[DFT (PBEsol)] LaIrSn3, (100)-cut slab, roughly 10 angstroms thick, using the ordered phase's crystallographic axes: density of electronic states g(E) within roughly 0.2 eV on either side of the Fermi level = 0.465 states/eV per atom
[optB88-vdW] (100)-oriented SrPdAl3 surface (No. 107), 6.5 Å thick layer (remark: doubtful): density of electronic states g(E) within roughly 0.2 eV on either side of the Fermi level = 0.503 states/eV per atom
[optB88-vdW] (101)-oriented CuHfP2 surface (No. 129), 9.9 Å thick layer: density of electronic states g(E) within roughly 0.2 eV on either side of the Fermi level = 0.436 states/eV per atom
[HSE06 hybrid DFT] (110)-oriented Sc4Ni2GaGe4 surface (No. 12), 7.6 Å thick layer: density of electronic states g(E) within roughly 0.2 eV on either side of the Fermi level = 0.451 states/eV per atom
[r2SCAN+D3(BJ)] (100)-oriented PdZrAs2 surface (No. 129), 5.8 Å thick layer (remark: doubtful): density of electronic states g(E) within roughly 0.2 eV on either side of the Fermi level = 0.591 states/eV per atom
[r2SCAN meta-GGA] ZrVSb, (100) film, about 8 Å thick (on the ordered crystal's own axes) (remark: doubtful: the cells may be in different spin or electronic states, so their differences needn't come from the stated change): density of electronic states g(E) within roughly 0.2 eV on either side of the Fermi level = 0.668 states/eV per atom
[HSE06 hybrid DFT] (010)-oriented NbCuSn surface (No. 62), 5.8 Å thick layer: density of electronic states g(E) within roughly 0.2 eV on either side of the Fermi level = 0.366 states/eV per atom
[r2SCAN meta-GGA] BaY3Ru (No. 194): density of electronic states g(E) within roughly 0.2 eV on either side of the Fermi level = 0.962 states/eV per atom
[MS-B86bl] (010)-oriented CrIr2Rh surface (No. 40), 9.3 Å thick layer: density of electronic states g(E) within roughly 0.2 eV on either side of the Fermi level = 1.144 states/eV per atom, spin polarization near E_F = 30.48 %, maximum spin magnetic moment on a single atom = 2.696 Bohr magnetons
[HSEsol] (110)-oriented rock-salt AmP surface, 8.0 Å thick layer: density of electronic states g(E) within roughly 0.2 eV on either side of the Fermi level = 0.433 states/eV per atom, spin polarization near E_F = 99.99 %, maximum spin magnetic moment on a single atom = 5.999 Bohr magnetons
[DFT-LDA] (010)-oriented MnCr2TaO8 surface (No. 65), 9.6 Å thick layer (remark: not the ground state): density of electronic states g(E) within roughly 0.2 eV on either side of the Fermi level = 0.416 states/eV per atom, spin polarization near E_F = 69.75 %, maximum spin magnetic moment on a single atom = 2.732 Bohr magnetons
[r2SCAN meta-GGA] Sr3Zn2Sn4, (110)-cut slab, roughly 9 angstroms thick, using the ordered phase's crystallographic axes, outermost tin atoms replaced by silicon: density of electronic states g(E) within roughly 0.2 eV on either side of the Fermi level = 0.366 states/eV per atom
[r2SCAN meta-GGA] (001)-oriented Au5Zn2Al2 surface (No. 12), 15.5 Å thick layer: density of electronic states g(E) within roughly 0.2 eV on either side of the Fermi level = 0.240 states/eV per atom
[HSE03] (100)-oriented SrRuIrGa2 surface (No. 119), 8.5 Å thick layer: density of electronic states g(E) within roughly 0.2 eV on either side of the Fermi level = 0.450 states/eV per atom
[HSE06 hybrid DFT] Mg2AuAg (Fm-3m), (110) surface, 18.5 Å film: density of electronic states g(E) within roughly 0.2 eV on either side of the Fermi level = 0.270 states/eV per atom
[HSE06 hybrid DFT] (11-20)-oriented W4C3 surface (No. 166), 7.5 Å thick layer: density of electronic states g(E) within roughly 0.2 eV on either side of the Fermi level = 0.325 states/eV per atom
[r2SCAN+SOC] Pt2Cu, (001)-cut slab, ~11 Å thick: density of electronic states g(E) within roughly 0.2 eV on either side of the Fermi level = 1.241 states/eV per atom
[r2SCAN meta-GGA] (11-20)-oriented IrCo3 surface (No. 187), 5.2 Å thick layer: density of electronic states g(E) within roughly 0.2 eV on either side of the Fermi level = 0.934 states/eV per atom, spin polarization near E_F = -42.57 %, maximum spin magnetic moment on a single atom = 2.169 Bohr magnetons
[DFT-LDA] TaWMo2, (010) film, about 9 Å thick (on the ordered crystal's own axes), with Ti for the outermost Mo: density of electronic states g(E) within roughly 0.2 eV on either side of the Fermi level = 1.104 states/eV per atom
[r2SCAN+rVV10] BaAu5 (No. 191): density of electronic states g(E) within roughly 0.2 eV on either side of the Fermi level = 0.357 states/eV per atom
[MGGAC] Au2Ga2Sb (P63/mmc), (0001) surface, 19.2 Å film (remark: doubtful): density of electronic states g(E) within roughly 0.2 eV on either side of the Fermi level = 0.260 states/eV per atom
[HSE06 hybrid DFT] (110)-oriented WSi surface (No. 129), 11.2 Å thick layer: density of electronic states g(E) within roughly 0.2 eV on either side of the Fermi level = 0.302 states/eV per atom
[DFT-LDA] Ca3Ga2Ge4 (C2/m): density of electronic states g(E) within roughly 0.2 eV on either side of the Fermi level = 0.177 states/eV per atom
[HSE06 hybrid DFT] LaFe2Si (R-3m), (11-20) surface, 4.0 Å film: density of electronic states g(E) within roughly 0.2 eV on either side of the Fermi level = 0.345 states/eV per atom, spin polarization near E_F = -49.82 %, maximum spin magnetic moment on a single atom = 2.982 Bohr magnetons
[HSE06 hybrid DFT] (110)-oriented LaScZn2 surface (No. 123), 7.3 Å thick layer: density of electronic states g(E) within roughly 0.2 eV on either side of the Fermi level = 0.670 states/eV per atom
[GAM] Pt2PdSi4 (No. 166): density of electronic states g(E) within roughly 0.2 eV on either side of the Fermi level = 0.323 states/eV per atom
[HISS] Sc2Au2Zn3, (100)-cut slab, roughly 9 angstroms thick, using the ordered phase's crystallographic axes: density of electronic states g(E) within roughly 0.2 eV on either side of the Fermi level = 0.429 states/eV per atom
[r2SCAN+D3(BJ)+SOC] (100)-oriented Ta4Pt surface (No. 87), 7.1 Å thick layer: density of electronic states g(E) within roughly 0.2 eV on either side of the Fermi level = 0.812 states/eV per atom
[HISS] (010)-oriented Sr3Au4Al2 surface (No. 12), 6.9 Å thick layer: density of electronic states g(E) within roughly 0.2 eV on either side of the Fermi level = 0.423 states/eV per atom
[vdW-DF3-opt2] Ta3NbC (No. 12): density of electronic states g(E) within roughly 0.2 eV on either side of the Fermi level = 0.627 states/eV per atom
[rVV10] Zr2WTiTe8 (No. 12), ultrathin sheet, 1L: density of electronic states g(E) within roughly 0.2 eV on either side of the Fermi level = 0.675 states/eV per atom
[r2SCAN meta-GGA] (110)-oriented ZrAg4 surface (No. 87), 18.5 Å thick layer: density of electronic states g(E) within roughly 0.2 eV on either side of the Fermi level = 0.350 states/eV per atom